First-principles data

bcc Mg | GGA-PBEsol (remark: doubtful) | lattice parameter along the a axis: 3.550 Å | average nearest-neighbor distance: 3.075 Å
Zn$_{2}$SSe in Pmc2$_{1}$, orthorhombic, (010)-oriented surface, 6.7 Å thick layer | PBE0@PBE | IP: 6.69 eV